HSE06 ΔSCF on r²SCAN geometries gives an In atom (with a share of the trapped electrons; neighbours O at 2.18, 2.21, 2.23 and 2.32 Å; nearest metal In at 3.19 Å; 1.69 Å from the defect) at an O vacancy (charge 0; the missing O was bonded to 3 In; nearest metals In at 1.7 Å, In at 2.0 Å, In at 2.3 Å, Ga at 3.0 Å and Ga at 3.5 Å) in amorphous InGaZnO_x (In/Ga/Zn molar ratio 3/2/1) (remark: not checked against measurements; a learned potential made the glass) a core-level In 3d binding-energy shift (relative to its element's mean in the defect-free film) of -0.44 eV.
transition-state theory on rev-vdW-DF2//r²SCAN+rVV10 gives the etch step (*Si)3SiCl + H(g) → (*Si)2SiHCl + *Si• (H• breaking the Si-Si back bond) on Si(111) with one Cl bonded to every outermost Si atom (1.15 nm^2 surface supercell) (remark: r2SCAN+rVV10 missed its lab check on barriers; semilocal DFT tends to lower or remove radicals' barriers; the saddle may be that of another motion) a log10 of the rate of crossing the barrier in s⁻¹ (from the gas at 1 Torr, per free site, 25 °C) of 2.0, a log10 of the rate of crossing the barrier in s⁻¹ (from the gas at 1 Torr, per free site, 250 °C) of 3.3 and a log10 of the rate of crossing the barrier in s⁻¹ (from the gas at 1 Torr, per free site, 600 °C) of 4.0.
optB88-vdW//rev-vdW-DF2 gives CH3C(CH3)CH3* → CH3C(CH2)CH3* + H* on Si-terminated tetragonal WSi2(112) with 14.5 preadsorbed Si atoms/nm² (cell cross-section 1.24 nm^2) (remark: the same calculation in rev-vdW-DF2 missed its lab check on clean surfaces' barriers; the surface itself rearranges; the layer rearranges into a lower form than its reference; an adsorbed state may be short-lived; the search may have missed a lower arrangement of the layer) an activation barrier from the adsorbed reactant of 1.72 eV.
r²SCAN ΔSCF gives S on Ge's site next to interstitial F in diamond-cubic Ge (space group Fd-3m) (at the measured lattice, charge +1, atom: S with 4 Ge at 2.45 to 3.00 Å, part of the defect) (remark: such values missed their lab check, which had only other elements; one k-point can split like atoms by about 0.3 eV; less sure, as charge may have moved towards the hole) a core-level S 2p binding-energy shift (relative to S on Ge's site at charge 0) of 0.64 eV and a final-state (screening) part of the S 2p shift (relative to S on Ge's site at charge 0) of -0.03 eV.
optB88-vdW//rev-vdW-DF2 gives the reaction N2H4* → 2 NH2* on Ru(10-15) precovered with 1.2 chd per nm² (1.69 nm² cell, chd: 1,3-cyclohexadiene) (remark: the same calculation in rev-vdW-DF2 missed its lab check on clean surfaces' barriers) an activation barrier from the adsorbed reactant of 0.17 eV and a reverse activation barrier from the separately adsorbed products of 2.70 eV.
r2SCAN meta-GGA gives the vacancy–N complex (V_Ga–N_P) in zincblende gallium monophosphide (space group F-43m, no. 216) (charge -3, C3v symmetry, local vibrational mode: the highest of 2, 2-fold degenerate) an isotope shift of the harmonic wavenumber (¹⁵N in place of ¹⁴N at the defect's N) of -19.9 cm-1.
r²SCAN on HSE06 geometries gives a Zn dopant on an Al site (Zn_Al) in w-aluminium nitride (charge +1, spin 1, about Cs symmetry, nucleus: N with 4 Al at 1.88 to 1.91 Å, 2.98 Å from the atom with the most spin, mean of 3 alike) a quadrupole coupling eQVzz/h of ¹⁴N of 0.35 MHz and a net spin on the atom (in its Voronoi cell) of 0.051 electrons.
DD-PBE0 on HSE06 geometries predicts that Ir on Zn's site in wurtzite ZnO (space group P63mc) (charge 0, spin 3/2, about C3v symmetry, nucleus: O with 3 Zn at 1.96 to 1.97 Å and 1 Ir at 2.15 Å, 2.15 Å from the atom with the most spin, mean of 3 alike) has an isotropic ¹⁷O hyperfine coupling a of -21.8 MHz, an axial ¹⁷O hyperfine coupling b (A∥ = a + 2b) of -3.69 MHz, a quadrupole coupling eQVzz/h of ¹⁷O of -1.38 MHz and a net spin on the atom (in its Voronoi cell) of 0.149 electrons.
RPBE predicts that an isolated Mo adatom at the B-type step (triangular microfacet) on Re(0001) (remark: the same calculation in r2SCAN+rVV10 missed its lab check on metal adatoms) has an adsorption energy at the step's foot, from the free atom (negative if bound) of -5.237 eV.
HSE06 hybrid DFT gives the Y–Ge complex (Y_Al–Ge_Al) in α-aluminium oxide (space group R-3c, no. 167) (lowest formation energy configuration for each q) (remark: not checked against measurements) a lowest principal value of the elastic dipole (positive if it expands the crystal) (charge -1, Fermi level at the valence band top) of 19.7 eV, a middle principal value of the elastic dipole (positive if it expands the crystal) (charge -1, Fermi level at the valence band top) of 49.3 eV and a highest principal value of the elastic dipole (positive if it expands the crystal) (charge -1, Fermi level at the valence band top) of 51.2 eV.
r²SCAN+rVV10 predicts that a 2-atom Fe cluster on monolayer 1T-HfS2 (remark: this method missed its lab check; reactions weren't searched for, so a lower one may exist) has an energy of a form that breaks surface bonds, relative to the lowest intact form of -0.29 eV.
r2SCAN meta-GGA predicts that cleavage on the (11-20) plane of ZrB2 (space group P6/mmm) (AlB2-type structure, with a stepped cut in a cell of 5.49 × 7.10 Å) (remark: not checked against measurements) has a relaxed work of separation (both faces together, for the lowest structure found in r2SCAN) of 6.64 J/m².